Calculated properties

formula & symmetry & system & functional & remark & average nearest-neighbor distance around Bi (CN = 3) [Å] \\
\hline
Sr2Fe2Bi2N & C2/m & - & GGA-PBEsol & not the ground state & 2.626 \\
Cs2PdBiSb (cesium palladium bismuth antimonide) & Amm2, #38 & 1 + 1 superlattice & HSE06 & - & 2.817 \\